DFT results

| Crystal | Symmetry | Case | Theory | Remark | Result |
|---|---|---|---|---|---|
| diffusion of the pair of substitutional Ti and a vacancy on Al sites along the Σ3 (111)[11̄0] symmetric tilt grain boundary in CsCl-type RhAl | - | - | r²SCAN | not checked against measurements | energy of the defect at the boundary minus that of the same defect in bulk RhAl -1.03 eV |
| amorphous In-Zn oxide (In:Zn = 5:1) | - | In atom (bonded to 5 O at 2.05 to 2.23 Å), defect-free, quenched sample 5 | LAK on r²SCAN geometries | such values missed their lab check, which had only other elements; a learned potential made the glass; the sign means little, as η is near 1 | ¹¹⁵In NMR quadrupolar coupling parameter C_Q 254 MHz |
| TeO₂ in the amorphous state | - | reaction Te-O + H2O → Te-OH + H-O of one molecule with one Te-O bond, a single 1.88 Å bond, picked for its low product energy, between the attacked Te (bound to 3 O) and the leaving O (bound to 2 Te, bond angle 129°) | PBE0-D3(BJ) on r²SCAN+rVV10 geometries | a learned potential made the glass | calculated E_g (Γ point, unreacted cell without the molecule) 4.68 eV |
| monoclinic zirconia | - | (Ta_Zr–Mg_Zr) defect complex, lowest-energy configuration for each charge state | DD-r²SCAN | the supercell may bias an open shell's anisotropy; not checked against measurements | minimum eigenvalue of the elastic dipole tensor P(q = -2), electron chemical potential at the VBM (positive for a defect that expands the host) -8.0 eV; elastic dipole tensor, middle principal component, q = -2, E_F at VBM, positive if the defect expands the lattice -3.3 eV; P_max(q = -2, E_F = E_VBM), largest eigenvalue of the elastic dipole tensor (positive = expansion) 4.1 eV |
| a-In-Zn-O (cation ratio In:Zn = 2:1) | - | O atom (of a hydroxyl; neighbours Zn at 2.02 Å (which has 4 O), Zn at 2.09 Å (4 O), In at 2.33 Å (6 O); H at 0.967 Å; 0.97 Å from the defect) at interstitial H (charge +1; as a hydroxyl; nearest metals Zn at 2.4 Å, Zn at 2.5 Å, Zn at 2.5 Å, In at 2.8 Å and Zn at 2.9 Å) | r²SCAN | such values missed their lab check; a learned potential made the glass | ¹⁷O quadrupolar coupling constant C_Q -7.23 MHz; asymmetry parameter of the nuclear quadrupole interaction 0.17 |
| NbC | Fm-3m | F migration by the interstitial mechanism, at rest F takes a site of C and pushes that atom out, under 1 bar of F2, as if the solution stayed dilute and no compound formed | RPBE + harmonic transition-state theory on rescaled r²SCAN geometries and vibrations | not checked against measurements; the defect's cell may have distorted, which slightly raises its energy; one saddle of the network is mostly a move of host atoms, with an assumed prefactor | log10 permeability in atoms/(m·s) at 100 °C -35.5; log10 permeability in atoms/(m·s) at 400 °C -11.8; log10 permeability in atoms/(m·s) at 800 °C -0.7 |
| Ge vacancy near the interface of pseudomorphic Si on Si0.75Ge0.25(001) | - | interface 1, 2.1 Å into Si₀.₇₅Ge₀.₂₅, 4×Si coordination | HSE | one site in one model; this method missed its lab check | 29Si isotropic hyperfine interaction at the main spin-bearing atom, charge state -1 -359.7 MHz |
| rutile magnesium fluoride | - | point defect Ptᵢ | HSE | a lower state may be missing; this method missed its lab check on levels | zero-phonon line for hole capture in charge state 0 5.20 eV; E_rel (h⁺ capture at q = 0) 2.17 eV; mean phonon energy ħω for hole capture at q = 0 44 meV; ΔE_b (classical, nonradiative hole capture, q = 0) 1.06 eV; luminescence band maximum for radiative capture of a hole by the defect with charge 0 3.03 eV; luminescence band width at 300 K for capture of a hole by the defect with charge 0 0.88 eV |
| alpha-Al2O3 | R-3c | Zr on Al's site next to interstitial H, charge -1, spin 1/2, about C1 symmetry, nucleus: Al with 6 O at 1.85 to 2.01 Å, 3.44 Å from the atom with the most spin | DD-PBE0 on HSE06 geometries | - | ²⁷Al nuclear quadrupole coupling constant (NQCC) -5.64 MHz; integrated spin magnetization in the atom's Voronoi volume 0.003 electrons |
| AbBcBbA BcCaCcB to AbBcBbA CaAbAaC sliding transition of a parallel WSi₂N₄ bilayer | - | P = 1 GPa along the layer normal, ABC notation starting at the bottom, uppercase for anion sites | optB86b-vdW | not checked against measurements | lattice constant a (taken from the isolated layer and kept fixed) 2.908 Å; change in the electrostatic potential discontinuity, top-side minus bottom-side vacuum -349.5 mV; switchable out-of-plane polarization P_2D (half the absolute change in dipole per area) 1.547 pC/m; critical shear stress for interlayer sliding 630 MPa; 2D elastic tensor component C11 of one layer 559.0 N/m; 2D elastic tensor component C12 of one layer 156.9 N/m |
| hexagonal tantalum nitride | P6̄m2 | Ar at a vacancy trap on the Ta sublattice | r²SCAN | not checked against measurements; the small cell strains the interstitial, raising its energy; a lower, broken-up form of the interstitial isn't counted | log10 of the vacancy concentration per host atom required to trap 50% of the Ar at 100 °C -137.6; log10 of the vacancy concentration per host atom required to trap 50% of the Ar at 400 °C -76.2; log10 of the vacancy concentration per host atom required to trap 50% of the Ar at 800 °C -47.8 |
| clean Mo(110) | - | band of the bend of NH bonded to two Mo and N (the lower in wavenumber of 2 such; one mode per cell) at the reacting site after the step N2H4 → NHNH2* + H* (N2H4 dissociates at a bond to H), lateral cell size 1.1 nm² | r²SCAN+rVV10 | such values missed their lab check in r2SCAN+rVV10; the product may have lower forms | ν̃_harm 691 1/cm; harmonic frequency with H replaced by D 525 1/cm |
| C_Si + H near the 4H-SiC/SiO₂ interface (polar faces) | - | 1.4 Å deep in 4H-SiC, interface 2, C-face (0001̄) 4H-SiC/SiO₂ | HSE | one site in one model | net spin magnetic moment in charge state -1 0.00 μB |
| otherwise H-covered InN(0001)-2×2 with N adatoms | - | reaction SiH3* + H* → SiH4(g) (recombinative desorption) at an adatom and the nearest rest atom (N-SiH3 and In-H), 1.30 nm² cell | rev-vdW-DF2//r²SCAN+rVV10 | not checked against measurements; a structure isn't fully relaxed; the reference surface relaxed to a lower form | energy change of reaction, final state = separated products 2.85 eV; energy needed to release the adsorbed product into the gas phase 0.33 eV |
| amorphous HfO₂ with a surface fluorine density of 6.7 nm⁻² | - | C atom (bonded to 3 H and In; C-In 2.14 Å) of intact adsorbed InMe3, coverage = 0.84/nm2 | r²SCAN ΔSCF on r²SCAN+rVV10 geometries | its lab check passed, but had no case like this; one small patch, and a learned potential made the glass; the surface is metastable, as it has a lower form | E_B(C 1s) (adsorbate-free surface E_vac = 0, calibrated to one experimental line) 288.87 eV |
| luzonite-type Ga₀.₇₅Al₀.₂₅As | - | point defect Ge_Ga, chemically ordered alloy | r²SCAN | - | net atomic charge of Ge from Bader analysis, defect charge state +1 0.55 e |